Computed values

| Compound | Symmetry | Method | Remark | E_form [eV per atom] |
|---|---|---|---|---|
| GeSn2Si | Cm | DFT (LDA) | doubtful: it includes the strain energy of another functional's geometry | 0.19 |
| Ca2Al4SeS7 | Pm | DFT-r2SCAN | - | -1.61 |
| orthorhombic NaZnCl3 | Cmc21, No. 36 | DFT (LDA) | doubtful: it includes the strain energy of another functional's geometry | -1.55 |
| orthorhombic Sr2ZnO3 | Immm, No. 71 | DFT-HSE06 | - | -2.28 |
| monoclinic LuScGa4S8 | C2/m, No. 12 | PET-MAD-S 1.6 (machine-learned potential) | - | -1.18 |
| cubic CuSi2 | Fm-3m, No. 225 | AM05 | - | 0.10 |
| rhombohedral CdAlSbSe | R3m, No. 160 | DFT-HSE06 | - | -0.56 |
| SrCaBi2O6 | R3 | N12 | - | -1.85 |
| rhombohedral In3AlAsSb3 | R3m, No. 160 | MACE-MPA-0 (machine-learned potential) | - | -0.15 |
| trigonal CdZn3SSe3 | P3m1, No. 156 | DFT-HSE06 | - | -0.84 |
| FrNa2AsSe4 | I-42m | DFT (LDA) | - | -0.68 |
| LaPdGaAl2 | Imm2 | MACE-MPA-0 (machine-learned potential) | - | -0.73 |
| Ta3MoAs4 | C2 | DFT (LDA) | doubtful: it includes the strain energy of another functional's geometry | -0.51 |
| CsBaN3O6 | R3 | DFT-PBEsol | - | -1.11 |
| monoclinic Ag2HgSiS3Te | Cm, No. 8 | DFT-HSE06 | - | -0.36 |
| monoclinic Rb2H2S | C2/c, No. 15 | DFT-r2SCAN | - | -0.75 |